DFT results

[r2SCAN meta-GGA] Ta13Sn2C12 (R-3m): ρ_calc = 13.33 g/cm^3, E_compound − E_competing phases = 39 meV per atom, crystal binding energy relative to isolated atoms = 8.07 eV/atom, density of states at the Fermi level = 0.29 per eV per atom
[r2SCAN meta-GGA] orthorhombic LaGaO3: ρ_calc = 7.21 g/cm^3, E_compound − E_competing phases = -16 meV per atom, crystal binding energy relative to isolated atoms = 6.02 eV/atom [expt.: density = 7.208 g/cm³ (perovskite, from unit-cell volume)]
[r2SCAN meta-GGA] HoCo2P2 (I4/mmm): ρ_calc = 8.46 g/cm^3, E_compound − E_competing phases = -8 meV per atom, density of states at the Fermi level = 0.38 per eV per atom
[r2SCAN+D4] BN (P-62c): ρ_calc = 2.24 g/cm^3, E_compound − E_competing phases = 5 meV per atom [expt.: BN (phase not stated): density = 2.27 g/cm³ (ceramic)]